PbSi₅C₄Ge₂ (space group R3, No. 146) was studied in DFT (LDA) (remark: doubtful: the gap is so narrow that the bands may be inverted), where its harmonic average of the effective mass of holes over crystal directions equals 0.419 m₀.

Within rev-vdW-DF2, Zn₃LuPAs₂ (space group P6̄m2, No. 187) ([0001] axis strained uniaxially by +1%) is found to have a harmonic average of the effective mass of holes over crystal directions of 0.112 m₀, a ΔE vs. the undeformed cell of 1.086 meV/atom and an applied uniaxial stress (σ > 0 for tension) of 1.345 GPa.

AlGa₂As₃ (space group P3m1, No. 156) (under biaxial strain of -1.2% in the (0001) plane) was studied in PBEsol+D3(BJ), where its harmonic average of the effective mass of holes over crystal directions equals 0.149 m₀.

Within DFT-PBEsol, Mg3Zn5O8 (space group P3m1) (+1% biaxial strain in the (11-20) plane) is found to have a harmonic average of the effective mass of holes over crystal directions of 0.748 m₀, a ΔE vs. the undeformed cell of 1.238 meV/atom and an average in-plane stress (σxx + σyy)/2 (tensile > 0) of 1.832 GPa.

Within r2SCAN+D3(BJ), γ-Si₃N₄ (space group Fd3̄m, No. 227) (under biaxial strain of -1.6% in the (110) plane) (remark: doubtful) is found to have a harmonic average of the effective mass of holes over crystal directions of 0.673 m₀.

Zn₄CdTe₅ (space group I4̄m2, No. 119) was studied in DFT-PBE, where its harmonic average of the effective mass of holes over crystal directions equals 0.193 m₀.

Within DFT-r2SCAN, GeZrSi2O8 (space group I-4m2) is found to have a harmonic average of the effective mass of holes over crystal directions of 2.019 m₀.

Within DFT (LDA), Ba3Ga3Si2VO14 (space group P321) (remark: doubtful) is found to have a harmonic average of the effective mass of holes over crystal directions of 2.750 m₀.

Within DFT-r2SCAN, YCd2InO5 (space group P63/mmc) is found to have a harmonic average of the effective mass of holes over crystal directions of 1.755 m₀.

Within DFT-PBE, HfZrSr₂O₆ (space group P4/mmm, No. 123) (in the Sr₂ZrTiO₆ lattice) (remark: doubtful) is found to have a harmonic average of the effective mass of holes over crystal directions of 1.216 m₀.

AlFeN₂O₈ (space group C2, No. 5) was studied in SCAN, where its harmonic average of the effective mass of holes over crystal directions equals 2.673 m₀ and its maximum local spin moment equals 4.051 μ_B.

Within TPSS, AlLuLa₂O₆ (space group C2/m, No. 12) ([001] axis strained uniaxially by -1.6%) is found to have a harmonic average of the effective mass of holes over crystal directions of 1.381 m₀.

Within DFT-r2SCAN, HfZrSn2S8 (space group C2/m) (+1% uniaxial strain along [010], other dimensions held) (remark: doubtful) is found to have a harmonic average of the effective mass of holes over crystal directions of 0.776 m₀.

BN (space group P63/mmc) (+1% biaxial strain in the (0001) plane) was studied in vdW-DF-C09 (remark: doubtful), where its harmonic average of the effective mass of holes over crystal directions equals 1.118 m₀.

Within DFT-PBE, NbAlO₄ (space group P4̄m2, No. 115) (at p = 20 GPa) (remark: doubtful) is found to have a harmonic average of the effective mass of holes over crystal directions of 1.239 m₀.

Within r2SCAN+D3(BJ), RuO4 (space group C2/c) (-0.8% uniaxial strain along [001]) (remark: doubtful) is found to have a harmonic average of the effective mass of holes over crystal directions of 2.450 m₀.